compound  symmetry  method  remark  formation energy from the elements [eV/atom]
tetragonal Al6Ni5Rh  P4/mmm, #123  MACE-MPA-0 (machine-learned potential)  -  -0.73
monoclinic Co2FeMn  P2/m, #10  PBE  -  0.06
Al2PAs  R3m  PBEsol  -  -0.50
Ga2Al4NP5  P3m1  PET-OMAD-S (machine-learned potential)  -  -0.45
Sr2HfTiO6  Pmm2  LDA  doubtful: it includes the strain energy of another functional's geometry  -3.59
orthorhombic GeSb2S2Te2  Imm2, #44  PBEsol  -  -0.08
rhombohedral CuTa  R-3m, #166  PBEsol  doubtful: it includes the strain energy of another functional's geometry  0.27
hexagonal Na6SbBi  P-6m2, #187  PET-MAD-S 1.6 (machine-learned potential)  -  -0.54
orthorhombic ordered Hf0.25Ti0.75O2  C222, #21  PBE  -  -3.16
cubic In4C3N  Pm-3m, #221  PET-OMat-S (machine-learned potential)  -  1.18
trigonal ordered TiS0.5Se1.5  P3m1, #156  rSCAN  doubtful: it includes the strain energy of another functional's geometry  -1.19
hexagonal SnZnN2  P-6m2, #187  vdW-DF-cx  -  0.60